Simulation summary

Task: estimate the ωB97M-V without VV10//ωB97X-D3(BJ) result for gaseous BH2(vinyl) (name: vinylborane) (remark: not checked against measurements).
Answer: isotropic static electronic polarizability 6.29 Å^3

Q: What does ωB97M-V/SMD//B3LYP-D4 give for aqueous-phase scission of the germanium–oxygen bond in GeCl(OH)2-OGeH3 (a molecular model for GeO2) by the OH⁻ ion (3 further explicit waters, etchant at 1 mol/L, associative path) (remark: this method missed its lab check)?
A: The reactant complex (RC) electronic energy relative to infinitely separated reactants is -97.6 kJ mol⁻¹, the E_elec rel. to isolated reactants (TS1, Ge-O formation, 2 × H transfer) is -51.3 kJ mol⁻¹, the ΔEel (separated reactants → INT1 adduct) is -129.9 kJ mol⁻¹, the TS2 electronic energy (2 × H transfer, vs. free reactants) is -54.5 kJ mol⁻¹, the electronic energy ΔE of intermediate 2 (adduct) referenced to the free reactants is -68.2 kJ mol⁻¹ and the electronic energy ΔE of the third TS (rupture of the Ge–O bond) measured from the isolated reactants is -67.1 kJ mol⁻¹.

Q: What does r2SCAN+rVV10 give for the reaction Hf-O + HF → Hf-F + H-O of one molecule with one Hf-O bond in a-Hf2Si2O5N2 (at one 2.04 Å bond picked for a low transition state, with the attacked Hf bonded to 2 N and 3 O, and the leaving O to 3 Hf at angles of 100° and 143° to the bond) (remark: this method missed its lab check on reaction energies; a learned potential made the glass; the search is unsure in glasses with a metal; the attacked bond doesn't fully break)?
A: The G(products) − G(reactants) at 25 °C with each gas at 1 bar is -0.64 eV, the G(products) − G(reactants) at 400 °C with each gas at 1 bar is -0.11 eV and the G(products) − G(reactants) at 900 °C with each gas at 1 bar is 0.55 eV.

Task: estimate the r2SCAN+rVV10 result for As at an interstitial site in 3R-MoS2.
Answer: shortest As–S bond length, q = -1 2.00 Å

Task: estimate the CCSD(T) with measured sublimation enthalpies result for the reaction 2 MoOF4(g) + 3/2 SiH4(g) → Mo(s) + MoO2F2(g) + 3/2 SiF4(g) + 3 H2(g).
Answer: ΔH_rxn(298 K) -8.39 eV

Q: What does LAK on r2SCAN geometries give for an O atom (bonded to 2 In and 1 Ga at 1.82 to 2.20 Å) in amorphous InGaZnO4 (defect-free, quenched sample 2) (remark: such values missed their lab check; a learned potential made the glass)?
A: The oxygen-17 quadrupolar coupling C_Q is 4.29 MHz.

Task: estimate the r2SCAN-D4//ωB97X-D3(BJ) result for the Mo(CO)4(N2) + CO dissociation channel of the isolated Mo(CO)5(N2) molecule (remark: not checked against measurements).
Answer: BDE(0 K) 1.71 eV

Task: estimate the a collision-limit estimate on r2SCAN-D4//PBE0-D3(BJ) result for the gas-phase reaction In(hmds)3 → In(hmds)2 + hmds (hmds: bis(trimethylsilyl)amido) (remark: not checked against measurements).
Answer: log₁₀ of the upper-bound high-pressure-limit rate coefficient in s⁻¹ at 200 °C -10.8, log₁₀ of the upper-bound high-pressure-limit rate coefficient in s⁻¹ at 300 °C -4.8 and log₁₀ of the upper-bound high-pressure-limit rate coefficient in s⁻¹ at 400 °C -0.5

Task: estimate the DFT-r2SCAN result for wurtzite Al0.67Sc0.33N containing 8.33 at.% yttrium relative to total cations ((0001) film at +2% biaxial strain, one quasi-random Al28Sc16Y4N48 cell) (remark: the same calculation in HSE06 missed its lab check).
Answer: calculated bandgap energy (counting any defect levels) 3.18 eV

Task: estimate the r2SCAN+rVV10//rev-vdW-DF2 result for the surface reaction AlBrCl3* → AlCl3* + Br* on the Al-terminated γ-TiAl(110) surface (remark: this method puts whole depositions too far uphill; the slab's lower magnetic state isn't used).
Answer: ΔrE for separately adsorbed species -0.35 eV

Task: estimate the HSE06 (partly with r2SCAN force constants) + T-matrix and Boltzmann transport result for a Bi dopant on a C site in β-SiC (charge +1, no free-carrier scattering) (remark: the same calculation in r2SCAN missed its lab check on dopants that give free carriers; the defect's scattering is probably a little low; rough, as it's largely extrapolated to long waves).
Answer: κ_lat(300 K) at a defect concentration of 1×10²¹ cm⁻³ 38.2 W m-1 K-1

Q: What does r2SCAN with a full core hole give for an O atom (neighbours Ga at 1.83 Å (which has 4 O), Ga at 2.06 Å (5 O), In at 2.07 Å (5 O)) in amorphous indium gallium zinc oxide with an atomic ratio of In:Ga:Zn = 3:1:1 (defect-free, quenched sample 3, 1 eV broadening, energy scale calibrated to ZnO's measured peak) (remark: such values missed their lab check; a learned potential made the glass)?
A: The oxygen K-edge photoabsorption onset (defined by σ reaching 0.25 Mb) is 531.62 eV, the absorption-weighted mean photon energy ⟨E⟩ at the O K edge from 528 to 548 eV is 538.62 eV, the O K-edge XAS peak position (1st of 3 peaks) is 534.8 eV, the energy of the 2nd of 3 maxima in the oxygen K-edge X-ray absorption spectrum is 539.9 eV and the E_peak (O K-edge absorption, peak 3 of 3) is 544.3 eV.

Q: What does DFT-HSE06 give for Hf2Si in I4/mcm (r2SCAN structure)?
A: The a-axis ρ₀λ figure of merit in the constant-mean-free-path approximation is 34.8 ×10⁻¹⁶ Ω m², the product of bulk resistivity and electron mean free path for current along c, with constant mean free path is 12.3 ×10⁻¹⁶ Ω m² and the ρ×λ figure of merit (constant mean free path, from the isotropic average of the conductivity tensor) is 21.6 ×10⁻¹⁶ Ω m².

Q: What does r2SCAN+rVV10 give for tricarbonyl(trimethylenemethane)ruthenium adsorbed on a full inhibitor layer of butylamine (bound by BuNH2 → C4H11N*; 1.7 per nm²) on amorphous Si3N4, surface groups: 4.3 NH2/nm² + 4.3 NH/nm² (1.16 nm² cell) (remark: not checked against measurements; one patch of a glass that a learned potential made; the reference layer relaxed to a lower form; the slab has a lower form)?
A: The adsorption energy for molecular (undissociated) adsorption, negative if favourable is -0.78 eV.

Task: estimate the r2SCAN + SOC + Boltzmann transport with a constant mean free path result for C15 NaPt2 in Fd-3m (r2SCAN structure) (remark: the same calculation in r2SCAN missed its lab check).
Answer: apparent carrier concentration from the magnitude of the mean Hall coefficient at 295 K 3.44 ×10²² cm⁻³ and Hall mobility per nm of mean free path at 295 K 1.31 cm2/V·s

Task: estimate the HISS result for an O vacancy in amorphous Ga-Zn oxide (Ga:Zn = 5:1) (174-atom sample no. 6, Fermi level at the conduction band minimum, against ½O2) (remark: a learned potential made the glass; not checked against measurements).
Answer: minimum formation energy among the sites for charge +2 4.75 eV and minimum formation energy among the sites for charge 0 3.08 eV

Q: What does DFT-HSE06 give for the O vacancy in ordered Hf0.5Zr0.5O2 in Pc (polar orthorhombic phase, Hf and Zr in alternate (001) planes, charge +1, spin 1/2, on the O site with 1 Hf and 2 Zr at a mean 2.11 Å, about C1 symmetry, nucleus: Hf with 6 O at 2.03 to 2.18 Å, 3.92 Å from the atom with the most spin)?
A: The ∫(ρ↑ − ρ↓) dV over the atom's Voronoi cell is 0.174 electrons, the atomic s spin population ρs (PAW sphere) is 0.003 electrons, the spin-up minus spin-down p occupation in the atom's PAW sphere is 0.005 electrons and the d-orbital spin population in the atom's PAW sphere is 0.066 electrons.

Task: estimate the HSE06 on r2SCAN geometries result for a Zn atom (bonded to 4 O; 3.73 Å from the defect) at an O vacancy holding one H (charge -1; as H on metal; the missing O was bonded to 4 Zn; nearest metals Zn at 1.4 Å, Zn at 1.6 Å, Zn at 1.8 Å, Zn at 2.2 Å and Zn at 3.6 Å) in amorphous Ga-Zn oxide (Ga:Zn = 1:5) (remark: such values missed their lab check; a learned potential made the glass; metals trap two of the electrons, and in HSE06 such forms are almost never as stable as charge +1).
Answer: ⁶⁷Zn quadrupole coupling constant (C_Q) 19.4 MHz

Q: What does scalar-relativistic r2SCAN give for an isolated system of one neutral boron atom and one neutral tantalum atom (lowest electronic state found, head-on collision, by centre-of-mass energy) (remark: not checked against measurements; lacks spin-orbit coupling, which matters here)?
A: The r_min at 1 eV is 1.469 Å, the r_min at 3 eV is 1.399 Å, the r_min at 10 eV is 1.243 Å, the r_min at 30 eV is 1.048 Å, the r_min at 100 eV is 0.817 Å and the r_min at 300 eV is 0.611 Å.

Task: estimate the scalar-relativistic Hartree-Fock result for an isolated system of one neutral copper atom and one neutral rhodium atom (lowest electronic state found, spin-unrestricted) (remark: unlike r2SCAN's).
Answer: number of spin-up minus spin-down electrons with the atoms 0.9 Å apart 2, number of spin-up minus spin-down electrons with the atoms 1 Å apart 2, number of spin-up minus spin-down electrons with the atoms 1.5 Å apart 2 and number of spin-up minus spin-down electrons with the atoms 1.6 Å apart 2

Task: estimate the B2GP-PLYP-D3(BJ)//ωB97X-D3(BJ) result for the gas-phase dissociative electron attachment e⁻ + Mo(NtBu)(NMe2) → Mo(NtBu)⁻ + NMe2 (remark: not checked against measurements; spin-contaminated).
Answer: thermochemical threshold Eth(0 K) 3.05 eV

Q: What does CCSD(T)//ωB97X-D3(BJ) give for F⁻ production by DEA to gas-phase C2F3Cl with CFClCF as the neutral fragment (parent molecule: chlorotrifluoroethylene) (remark: not checked against measurements)?
A: The thermochemical threshold Eth(0 K) is 2.06 eV.

Q: What does a mean-field microkinetic model on optB88-vdW//rev-vdW-DF2 (worse than guessing on published processes) give for rhodium thermal ALD on the Rh(211) surface by alternating Rh(acac)(CO)2 and O3 pulses (doses: 10 Pa for 2 s then 100 Pa for 10 s, with 5 s purges, acac: acetylacetonate) (remark: this model missed its lab check; every site acts as a step edge in the model; the precursor already loosens a ligand as it lands; the model has no sink for the precursor's carbon, so any that stays limits growth; saturation is unsure, as dense layers rebuild the surface; self-limited growth)?
A: The net Rh deposition per ALD cycle at 100 °C is 2.6 atoms/nm², the net Rh deposition per ALD cycle at 200 °C is 4.9 atoms/nm², the net Rh deposition per ALD cycle at 300 °C is 5.3 atoms/nm² and the net Rh deposition per ALD cycle at 400 °C is 5.5 atoms/nm².

Task: estimate the LAK result for La2Ni2In in Pbam (r2SCAN structure, axes c < a < b).
Answer: Sharvin conductance per unit area through the (001) plane 0.427 ×10¹⁵ S/m², Sharvin conductance per unit area through the (100) plane 0.253 ×10¹⁵ S/m², Sharvin conductance per unit area through the (010) plane 0.300 ×10¹⁵ S/m², Sharvin conductance per unit area through the (110) plane 0.271 ×10¹⁵ S/m², Sharvin conductance per unit area through the (101) plane 0.400 ×10¹⁵ S/m² and Sharvin conductance per unit area through the (011) plane 0.426 ×10¹⁵ S/m²

Task: estimate the r2SCAN on HSE06 geometries result for the complex formed by a F dopant on an O site and the Al vacancy in corundum (Al2O3) (charge -1, spin 1/2, about C1 symmetry, nucleus: O with 3 Al at 1.76 to 1.84 Å, 3.13 Å from the atom with the most spin) (remark: in a test radical the isotropic part was over 25% off the all-electron value).
Answer: isotropic ¹⁷O HFCC -10.4 MHz and A_dip(¹⁷O) (A∥ = A_iso + 2A_dip) -9.62 MHz

Q: What does ωB97M-V/SMD//B3LYP-D4 give for the hydrolysis of the Si-H bond of Si(GeH3)(OH)2-H (SiGe cluster model) in water (3 further explicit waters, in pure water, associative path) (remark: this method missed its lab check)?
A: The Gibbs energy of activation at 25 °C taken as the largest increase from the reactants or any preceding minimum is 100.7 kJ mol⁻¹ and the base-10 logarithm of the per-bond Eyring rate (s⁻¹) in neat water at 25 °C is -4.8.

Task: estimate the rev-vdW-DF2 result for the reaction CH2NH* → CHNH* + H* on Si/Ti-terminated C54-TiSi2(131) (axes a < b < c) (remark: this method missed its lab check).
Answer: intrinsic activation energy of the surface step, from the adsorbed reactant 0.60 eV and TS energy vs. gas-phase reactant -1.66 eV

Q: What does r2SCAN+rVV10 give for (dimethylamino)trimethylsilane adsorbed on Cu(100), with half a layer of Cl in fourfold hollows (c(2×2)) (1.01 nm² cell)?
A: The change in the surface-normal dipole moment per cell on adsorption, positive if its positive end is on the vacuum side is 0.30 e Å, the adsorption-induced work function change is -0.53 eV, the zero-point correction to the adsorption energy, ΔE_ZPE is 0.01 eV and the harmonic ΔS of adsorption at 250 °C and 1 bar is -168 J/(mol K).

Task: estimate the transition-state theory on optB88-vdW//r2SCAN+rVV10 result for the reaction [C4H12NSi]* + Mo(PhEt)2 → [C4H12NSi]Mo(PhEt)* + PhEt (Mo(PhEt)2 = bis(ethylbenzene)molybdenum) at a full inhibitor layer of bis(dimethylamino)dimethylsilane (bound by SiMe2(NMe2)2 + H* → SiC4H12N* + C2H7N; 2.1 per nm²), less one molecule per cell, on amorphous SiO2 with 4.1 OH/nm² (1.45 nm² cell, gas at 10 Pa) (remark: not checked against measurements; a lower path may exist; from a constrained structure, not a true saddle; one patch of a glass that a learned potential made; the reference layer relaxed to a lower form; the slab has a lower form; with estimated vibrations).
Answer: log10 of the net turnover frequency in s⁻¹ at 150 °C, neglecting competing reactions -18.0, log10 of the net turnover frequency in s⁻¹ at 250 °C, neglecting competing reactions -14.8 and log10 of the net turnover frequency in s⁻¹ at 350 °C, neglecting competing reactions -12.7

Task: estimate the PBEsol on HSE06 geometries result for Ge on N's site in wurtzite AlN in P63mc (charge 0, spin 1/2, about C1 symmetry).
Answer: summed spin population Σρ(Al) 0.26 electrons, summed spin population Σρ(Ge) 0.42 electrons and summed spin population Σρ(N) 0.32 electrons

Q: What does transition-state theory on r2SCAN+rVV10 give for the reaction MoCl5 → MoCl4* + Cl* at a full inhibitor layer of 1,2-ethanedithiol (bound by ethanedithiol → C2H4* + 2 S* + H2; 2.0 per nm²) on bare W(110) (1.48 nm² cell, gas at 10 Pa) (remark: not checked against measurements; from a constrained structure, not a true saddle; the inhibitors move aside, over an unknown barrier; with estimated vibrations)?
A: The log10 of the reverse rate constant in s⁻¹ at 400 °C is 4.5 and the log10 of the reaction probability per impingement at T = 400 °C is 0.0.

Q: What does rev-vdW-DF2 give for dissociation of adsorbed SiFN(CH3)2 into adsorbed SiN(CH3)2 and an adsorbed F atom on Si-terminated IrSi(011) (axes b < a < c)?
A: The Si-F separation at the saddle point for the dissociating bond is 1.97 Å, the transition-state imaginary-mode wavenumber with immobile slab atoms, sign dropped is 33 cm⁻¹, the net atomic Bader charges summed over the adsorbate in the transition state is 0.42 e and the zero-point energy correction to the forward activation energy is -0.05 eV.